Calculated properties

- Ru(0001), with a full layer of H in fcc hollows, surface Ru atom (bonded to 2 H and 9 Ru; level with the adsorbate-free surface's top heavy atom; one of 3 alike) beside reacted Hf(NEtMe)4 (turned into C12H33HfN4 (with H from the slab, with no bond to the surface)), coverage 0.63 per nm²: r²SCAN on r²SCAN+rVV10 geometries (remark: other products may be lower) Bader charge on Ru in the ground state 0.10 e, QTAIM charge of Ru in the presence of the core hole, including the hole's charge -0.21 e